HSE06 on r2SCAN geometries gives gallium-doped diamond (Fd-3m, 1.56% of C sites substituted, 2.8×10²¹ cm⁻³) (periodic array of neutral dopants, at the undoped r2SCAN lattice, no spin-orbit coupling) (remark: not checked against measurements; unreliable, as the coarse k-mesh may polarize the carriers falsely; its carriers are neither clearly free nor bound) a spin splitting at the bottom of the conduction band (E_minority − E_majority) of 0.014 eV.